With r2SCAN, we obtain for O1 Zr6 [#162] a shear modulus of 55 GPa and a Young's modulus of 142 GPa.
Calculations on H1 Mg1 P1 [#11] with HSE06 (remark: or more) yield a hole mass in HSE06, in the heaviest direction of 50 mₑ.
Calculations on Cu3 O1 [#119] with r2SCAN yield a volume of 12.1 Å³ per atom.
Calculations on SrSc5Ru4 [P4/nmm] with r2SCAN yield a bulk modulus of 47 GPa.
Calculations on Zr6TaIn3C6Bi2 [P3m1] with r2SCAN+rVV10 yield a formation energy of -0.72 eV per atom.
With r2SCAN, we obtain for Ge1 Pd5 Te2 [#139] a formation energy of -0.22 eV per atom.
With r2SCAN+rVV10, we obtain for Dy6HgSi2 [Immm] (remark: 4f moments left out) a net magnetic moment of 0.00 μB per atom.
With HSE06, we obtain for Ba3 Ca2 Cu6 Mg6 P12 Sr4 [#147] a calculated band gap of 1.00 eV.